When a shorted capacitor of polar (Pca21) Hf0.5Zr0.5O2 (001) between W(110) electrodes (8 cation planes thick, ordered alloy, bcc W strained to fit the film, abrupt single-domain model, polarization counted from cubic fluorite, with Ti in place of all the outermost cations at its top interface, polarized toward the top interface, at the interface that the polarization points away from) is calculated with r²SCAN+rVV10 (remark: not checked against measurements), the N_contacts/A for O(film)–W(electrode) is 18.9 per nm², the minimum distance between O in the film and W in the electrode is 2.06 Å, the interatomic distance averaged over O(film)···W(electrode) contacts is 2.18 Å, the N_contacts/A for Hf(film)–W(electrode) is 15.1 per nm², the minimum distance between Hf in the film and W in the electrode is 2.95 Å and the interatomic distance averaged over Hf(film)···W(electrode) contacts is 3.52 Å.